Calculated properties

[Mn(OH)2(H2O)4]⁺(aq), high-spin octahedral, S = 2; ωB97M-V/SMD//B3LYP-D4 with 12 explicit outer waters; mean total intrinsic atomic orbital charge on the outer waters: 0.27 e
WSi2 (I4/mmm), Au migration by the vacancy mechanism, on Si's site, paired with a vacancy of Si; PBEsol on r²SCAN geometries (remark: the same calculation in r2SCAN missed its lab check; may not be converged with the cell's size); activation energy of diffusion at a fixed vacancy concentration: 0.83 eV
hydroxylated (111) surface of bixbyite In2O3 with 3.4 bridging OH groups per nm², following adsorption of 0.6 HF per nm², 1.78 nm² surface cell; r²SCAN+rVV10; mean Bader charge before the modification (surface In bonded to 1 F of the added atoms): 1.90 e; mean Bader charge after the modification (surface In bonded to 1 F of the added atoms): 1.99 e; mean length of the intact back bonds to O before the modification (surface In bonded to 1 F of the added atoms): 2.157 Å; mean length of the intact back bonds to O after the modification (surface In bonded to 1 F of the added atoms): 2.207 Å
gas-phase reaction Ir(iPr-amd)(C2H4)2 + H2 → IrH(C2H4)2 + HiPr-amd, iPr-amd: N,N'-diisopropylacetamidinato; CCSD(T)//PBE0-D3(BJ) (remark: not checked against measurements); reaction enthalpy at 298 K: 124.4 kJ/mol
bare Ru(0001), reaction thiophene → C4H3S* + H* (by C-H scission), 1.01 nm² cell; rev-vdW-DF2//r²SCAN+rVV10 (remark: not checked against measurements); reaction energy (from the separated reactants to the adsorbed products): -2.39 eV
clean TiSi2(001) with the C54 structure, reaction Mo(cht)(CO)3 → C10H7MoO3* + H* (by C-H scission; Mo(cht)(CO)3 = tricarbonyl(cycloheptatriene)molybdenum), 1.57 nm² surface unit cell, gas-phase pressure of 10 Pa; transition-state theory on optB88-vdW//r²SCAN+rVV10 (remark: r2SCAN+rVV10 missed its lab check on sticking probabilities; a lower path may exist; a lower, reacted state exists; includes a rearrangement of the surface; other bonds change too; the adsorbed molecule has a nearly broken bond; the slab has a lower form); Arrhenius activation energy of the reaction from the adsorbed state (250 °C): 1.10 eV; log10 of the rate constant of the reaction from the adsorbed state in s⁻¹ (250 °C): 0.0
gaseous MoI3, N2 bath gas at 100 Pa, reactant at 10 Pa; unimolecular rate theory on PBE0-D3(BJ) (remark: the same calculation in ωB97M-V missed its lab check on main-group rates); log10 of an upper bound on the total one-step unimolecular decomposition rate in s⁻¹ (100 °C): -21.1; log10 of an upper bound on the total one-step unimolecular decomposition rate in s⁻¹ (200 °C): -14.2; log10 of an upper bound on the total one-step unimolecular decomposition rate in s⁻¹ (300 °C): -9.8; log10 of an upper bound on the total one-step unimolecular decomposition rate in s⁻¹ (400 °C): -6.7; temperature at which an upper bound on the total one-step unimolecular decomposition rate reaches 0.01 s⁻¹: 655 °C
clean Si(001) 2×1, reaction PH3(g) → PH2* + H* (dissociative adsorption) at neighbouring atoms of two dimers in one row (bare Ge and bare Ge), 2.36 nm² surface cell; HSE06-D3(BJ)//r²SCAN+rVV10 (remark: not checked against measurements; the adsorbed state is at another site); adsorption energy before reaction (negative if bound): -1.41 eV
AlMeCl2 adsorbed on fluorinated monoclinic HfO2(-111), with 18.3 F per nm², non-dissociative adsorption, θ = 0.76 nm⁻²; ωB97M-V//r²SCAN+rVV10 (remark: not checked against measurements; counts from the monomer, though the vapour can be largely dimers; the surface is metastable, as it has a lower form; a bond of the surface opens); adsorption energy (negative if bound): -1.67 eV
amorphous Ga-Zn-O with Ga:Zn = 5:1, O atom (bonded to 4 Ga; 3.26 Å from the defect) at interstitial H (charge +1; as a hydroxyl; nearest metals Ga at 2.5 Å, Ga at 2.5 Å, Zn at 2.5 Å, Zn at 2.5 Å and Ga at 2.6 Å); r²SCAN (remark: such values missed their lab check; a learned potential made the glass; includes a lasting rearrangement of the glass); quadrupole coupling C_Q of ¹⁷O: -2.17 MHz; field-gradient asymmetry η: 0.87
amorphous 2:2:1 indium-gallium-zinc oxide, Zn atom (bonded to 4 O; 3.48 Å from the defect) at interstitial H (charge -1; as H on metal; nearest metals In at 1.8 Å, Ga at 1.9 Å, Zn at 3.3 Å, In at 3.4 Å and In at 3.4 Å); HSE06 on r²SCAN geometries (remark: such values missed their lab check; a learned potential made the glass; usually not the lowest form at this charge; includes a lasting rearrangement of the glass); quadrupole coupling C_Q of ⁶⁷Zn: 12.3 MHz
the reaction Al(C2H5)Cl2* → Al(C2H5)Cl* + Cl* on Al-terminated γ-TiAl(110); harmonic transition-state theory on rev-vdW-DF2 (remark: this method missed its lab check on barriers); log10 of the forward rate constant in s⁻¹ (200 °C): 10.5; log10 of the forward rate constant in s⁻¹ (300 °C): 10.9; log10 of the forward rate constant in s⁻¹ (400 °C): 11.1; log10 of the backward rate constant in s⁻¹ (300 °C, per site at unit coverages): 12.1; log10 of the reaction probability per collision from the gas (300 °C): 0.0
gas-phase reaction MgCp(OH) → MgCp + OH; a collision-limit estimate on ωB97M-V//PBE0-D3(BJ) (remark: not checked against measurements); log10 of an upper bound on the high-pressure rate constant in s⁻¹ (200 °C): -34.3; log10 of an upper bound on the high-pressure rate constant in s⁻¹ (300 °C): -25.5; log10 of an upper bound on the high-pressure rate constant in s⁻¹ (400 °C): -19.3
gaseous IrCl4, name: iridium tetrachloride; ωB97M-V//ωB97X-D3(BJ); electronic energy of the doublet relative to the quartet: 0.17 eV
ordered In0.125Al0.875N (Cm, monoclinic), potassium substitutional on indium, alloy with ordered site occupancies; r²SCAN with HSE06 band edges (remark: a further charge may be stable); highest stable charge: 0.00 e; lowest stable charge: -2 e
bare (110) face of molybdenum, reaction MoO2Cl2 → MoO2Cl* + Cl* at a full inhibitor layer of benzaldehyde (bound by benzaldehyde → C7H5O* + ½ H2; 2.0 per nm²), 1.54 nm² surface unit cell, gas-phase pressure of 10 Pa; transition-state theory on rev-vdW-DF2//r²SCAN+rVV10 (remark: not checked against measurements; the inhibitors move aside, over an unknown barrier; with estimated vibrations); log10 of the forward rate per site in s⁻¹, ignoring the reverse reaction (400 °C): 4.1